{"compound": "Zr4AlGeC2", "space_group": "P-6m2", "method": "r2SCAN", "modulus of rigidity [GPa]": 96.8, "Young's modulus of elasticity [GPa]": 236, "Poisson ratio": 0.22, "density [g/cm3]": 5.98, "bulk modulus B [GPa]": 141, "elastic anisotropy index Aᵁ": 0.01}
{"compound": "Ti3Ru4Si", "space_group": "R-3m", "method": "r2SCAN", "modulus of rigidity [GPa]": 132, "Young's modulus of elasticity [GPa]": 337, "Poisson ratio": 0.27, "density [g/cm3]": 8.63, "bulk modulus B [GPa]": 247, "elastic anisotropy index Aᵁ": 0.17}
{"compound": "Na2UF6", "space_group": "P321", "method": "r2SCAN+U", "modulus of rigidity [GPa]": 21.3, "Young's modulus of elasticity [GPa]": 57.0, "Poisson ratio": 0.34, "density [g/cm3]": 5.79, "bulk modulus B [GPa]": 58.4, "elastic anisotropy index Aᵁ": 1.5, "expt.": "density 5.74 g/cm³ (β2, hexagonal, X-ray diffraction)"}
{"compound": "Ca2ZnIn3", "space_group": "Pmm2", "method": "r2SCAN", "modulus of rigidity [GPa]": 30.6, "Young's modulus of elasticity [GPa]": 74.3, "Poisson ratio": 0.22, "density [g/cm3]": 5.33, "bulk modulus B [GPa]": 39.7, "elastic anisotropy index Aᵁ": 0.72}
{"compound": "Ca2YMg6", "space_group": "P6/mmm", "method": "r2SCAN", "modulus of rigidity [GPa]": 20.1, "Young's modulus of elasticity [GPa]": 49.9, "Poisson ratio": 0.24, "density [g/cm3]": 2.07, "bulk modulus B [GPa]": 31.4, "elastic anisotropy index Aᵁ": 0.50}
{"compound": "Sc10Ge3Si3", "space_group": "P-62m", "method": "r2SCAN", "modulus of rigidity [GPa]": 75.0, "Young's modulus of elasticity [GPa]": 177, "Poisson ratio": 0.18, "density [g/cm3]": 3.93, "bulk modulus B [GPa]": 90.5, "elastic anisotropy index Aᵁ": 0.09}
{"compound": "Zr2TiZn6", "space_group": "P6/mmm", "method": "r2SCAN", "modulus of rigidity [GPa]": 70.0, "Young's modulus of elasticity [GPa]": 174, "Poisson ratio": 0.24, "density [g/cm3]": 7.02, "bulk modulus B [GPa]": 110, "elastic anisotropy index Aᵁ": 0.34}
{"compound": "Mg3FeCr8O16", "space_group": "P1", "method": "r2SCAN+U", "modulus of rigidity [GPa]": 73.8, "Young's modulus of elasticity [GPa]": 196, "Poisson ratio": 0.33, "density [g/cm3]": 4.55, "bulk modulus B [GPa]": 188, "elastic anisotropy index Aᵁ": 0.50}
{"compound": "Ti2Rh2In", "space_group": "P4/mbm", "method": "r2SCAN", "modulus of rigidity [GPa]": 54.5, "Young's modulus of elasticity [GPa]": 147, "Poisson ratio": 0.35, "density [g/cm3]": 8.50, "bulk modulus B [GPa]": 165, "elastic anisotropy index Aᵁ": 0.19}
{"compound": "Hg2Cd", "space_group": "I4/mmm", "method": "r2SCAN", "modulus of rigidity [GPa]": 9.3, "Young's modulus of elasticity [GPa]": 25.8, "Poisson ratio": 0.39, "density [g/cm3]": 11.9, "bulk modulus B [GPa]": 35.3, "elastic anisotropy index Aᵁ": 3.9}
{"compound": "Rh6Sn3B2Bi2", "space_group": "P-62m", "method": "r2SCAN", "modulus of rigidity [GPa]": 61.1, "Young's modulus of elasticity [GPa]": 162, "Poisson ratio": 0.32, "density [g/cm3]": 10.7, "bulk modulus B [GPa]": 151, "elastic anisotropy index Aᵁ": 0.29}
{"compound": "CaIrAs", "space_group": "I41md", "method": "r2SCAN", "modulus of rigidity [GPa]": 32.1, "Young's modulus of elasticity [GPa]": 87.5, "Poisson ratio": 0.36, "density [g/cm3]": 8.10, "bulk modulus B [GPa]": 102, "elastic anisotropy index Aᵁ": 0.39}
{"compound": "Ni7ZnP2", "space_group": "I4/mmm", "method": "r2SCAN", "modulus of rigidity [GPa]": 82.8, "Young's modulus of elasticity [GPa]": 218, "Poisson ratio": 0.32, "density [g/cm3]": 7.85, "bulk modulus B [GPa]": 199, "elastic anisotropy index Aᵁ": 0.13}
{"compound": "RhO2", "space_group": "P42/mnm", "method": "r2SCAN", "modulus of rigidity [GPa]": 87.8, "Young's modulus of elasticity [GPa]": 236, "Poisson ratio": 0.35, "density [g/cm3]": 7.18, "bulk modulus B [GPa]": 251, "elastic anisotropy index Aᵁ": 6.5, "expt.": "density 7.2 g/cm³"}
{"compound": "MgV2O2(PO4)2", "space_group": "P1", "method": "r2SCAN+U", "modulus of rigidity [GPa]": 59.1, "Young's modulus of elasticity [GPa]": 150, "Poisson ratio": 0.27, "density [g/cm3]": 3.40, "bulk modulus B [GPa]": 109, "elastic anisotropy index Aᵁ": 0.55}
{"compound": "SrPt2B", "space_group": "P6222", "method": "r2SCAN", "modulus of rigidity [GPa]": 41.6, "Young's modulus of elasticity [GPa]": 112, "Poisson ratio": 0.35, "density [g/cm3]": 11.6, "bulk modulus B [GPa]": 123, "elastic anisotropy index Aᵁ": 0.12}